According to DFT (PBEsol), the band of the Si-O stretch of OH bonded to Si (mixed with the bend of OH bonded to Si; motion of the slab's own bonds; the lower in wavenumber of 2 such; 2 modes per cell) at the reacting site before the step B-O-H* + HfCl4 → B-O-HfCl3* + HCl (earlier: BCl3 binds at O-H and loses Cl as HCl, then H2O replaces the grafted group's Cl with OH, releasing HCl (twice)) on α-cristobalite SiO2(101) with 4.9 single silanols per nm² (1.6 nm² cell) has a mean length of the stretching bonds of 1.636 Å.
At the DFT (PBEsol) level, the band of the N-H stretch of NH bonded to three Ru (one mode per cell) at the reacting site after the step NH2* → NH* + H* (earlier: NH2 is adsorbed alone) on pristine Ru(0001) slab (1.0 nm² cell) (remark: the product may have lower forms) shows a mean length of the stretching bonds of 1.029 Å.